Computed values

Within PBEsol, Ga2AlSb3 [P3m1] is found to have a density of 5.124 g/cc, a mean nearest-neighbour (NN) spacing of 2.649 Å, a lattice parameter a of 4.318 Å, a unit-cell parameter c of 21.35 Å and a ⟨dNN⟩ (Sb site, 4-fold coordination) of 2.652 Å.
Cs3HoBr6 [Fm-3m] was studied in r2SCAN, where its total magnetic moment per atom equals 0.40 μB/atom.
MnFe7B4 [Cmm2] (biaxially strained by -1.2% in the (001) plane) was studied in PBEsol, where its electronic density of states near the Fermi level (within about 0.4 eV) equals 0.954 states/eV per atom, its spin polarization near EF equals 5.60 %, its maximum local spin moment equals 1.637 μ_B, its strain energy equals 4.019 meV per atom and its ⟨σ∥⟩ (tension positive) equals -5.981 GPa.
Within PBE, Ru2AsSi [Fm-3m] is found to have a K0 of 223 GPa.